DFT results

| formula | space group | system | method | remark | A_iso(⁶⁹Ga) [MHz] | anisotropic part (A∥ − a_iso)/2 of the ⁶⁹Ga hyperfine interaction [MHz] |
|---|---|---|---|---|---|---|
| wurtzite gallium nitride | - | Mg_Ga–Mg_Ga center, charge -1, spin 1/2, about Cs symmetry, nucleus: Ga with 4 N at 1.93 to 1.95 Å, 1.93 Å from the atom with the most spin, mean of 2 alike | HSE06 hybrid DFT | the isotropic part lacks core polarization | -95.9 | -1.74 |
| beta-gallium oxide | C2/m | In_Ga–Mg_Ga center, charge 0, spin 1/2, on the Ga site with 6 O at a mean 2.00 Å and the Ga site with 6 O at a mean 2.00 Å, about C1 symmetry, nucleus: Ga with 6 O at 1.93 to 2.09 Å, 2.09 Å from the atom with the most spin | r²SCAN on HSE06 geometries | the isotropic part lacks core polarization; in a test radical the isotropic part was over 25% off the all-electron value | -42.1 | 0.52 |